Computed values

When germanium (111), monolayer hydrogen-terminated (one H per top Ge atom), after 7.2 H per nm² are replaced by fluorine (surface unit cell of 1.25 nm²) is calculated with r2SCAN+rVV10 (remark: from a provisional projection), the ICOHP(F-Ge), mean for added F bonded to 1 Ge is -7.09 eV and the avg. F-Ge bond order from ICOBI, added F on 1 Ge is 0.70.
We ran r2SCAN+rVV10 on GeO2(110) (rutile, initially clean) + 3.7 HF(ads) per nm² (surface unit cell of 1.07 nm²) (remark: from a provisional projection; sensitive to the slab's thickness) and found that its ICOHP(F-Ge), mean for added F bonded to 1 Ge is -6.69 eV and its avg. F-Ge bond order from ICOBI, added F on 1 Ge is 0.55.